Computed values

When the (110) Al8Cu4Tb surface in I4/mmm (terminated by half a layer of TbCu2 over 2 Al) is calculated with r²SCAN, the electron work function is 3.6 eV.

When the (001) ordered ScTiSb0.5As0.5 surface in I4mm (terminated by Sc over Sb) is calculated with r²SCAN, the electron work function is 2.5 eV.

We ran r²SCAN on the (111) surface of Fe2B in Fddd (ending in Fe over 2 Fe) and found that its electron work function is 3.8 eV. As measured, Fe2B (I4/mcm) has a work function of 3.3 eV.

When the (001) IrBiSr2O6 surface in P2_1/c (terminated by 2 O over BiIr) is calculated with r²SCAN, the electron work function is 4.6 eV.

When the (001) BiAg3Te4 surface in C2/m (terminated by Te over AgBi) is calculated with r2SCAN+rVV10, the electron work function is 4.8 eV.

When the (10-11) Zn3RuSc2 surface in R-3m (terminated by half a layer of Zn over Sc) is calculated with r²SCAN, the electron work function is 3.3 eV.

We ran r²SCAN on the (0001) Sn3La5C surface in P6_3/mcm (terminated by La3Sn3 over La2C) and found that its electron work function is 3.5 eV.

When the (10-11) Zr5Sb3P surface in P6_3/mcm (terminated by half a layer of Zr2P over ZrSb, ZrSb, ZrSb, Zr2P and Sb) is calculated with r²SCAN, the electron work function is 3.9 eV.

We ran r²SCAN on the (111) L21 AlHfPd2 surface (terminated by half a layer of Al over Pd) and found that its electron work function is 4.7 eV.

When the (101) NiCrCaAs2 surface in I-4m2 (terminated by As over Cr) is calculated with r²SCAN, the electron work function is 4.5 eV.

When the (100) Mn3Nb5 surface in P4/mmm (terminated by half a layer of Nb2Mn2 over Nb3Mn) is calculated with r²SCAN, the electron work function is 3.5 eV.

We ran r²SCAN on the (10-12) CuBaP surface in P6_3/mmc (terminated by CuP over 2 Ba) and found that its electron work function is 2.6 eV.